With r²SCAN with spin–orbit coupling, we obtain for free carriers (electrons) in HfMgO6W (space group P4_2nm) a thermopower S with 1e+18 carriers/cm³ at 300 K of -683 μV/K, a thermopower S with 1e+19 carriers/cm³ at 300 K of -484 μV/K, a thermopower S with 1e+20 carriers/cm³ at 300 K of -288 μV/K and a thermopower S with 1e+21 carriers/cm³ at 300 K of -109 μV/K.
With r2SCAN, we obtain for CuPt2S4 (space group P2/m) a Fröhlich α for holes of 0.068 and a Fröhlich α for electrons of 0.038.